DFT results

Cs2LiNF6 (Fm-3m) (at 6 GPa) was studied in HSE06, where its lowest optical-branch frequency at the BZ center (negative for an imaginary mode) equals -428.4 cm^-1.